{"formula": "Al1 B2 Ga1 Sb4", "sg": "Cm, monoclinic", "xc": "TASK", "remark": "doubtful", "CBM effective mass [m_0]": 0.26}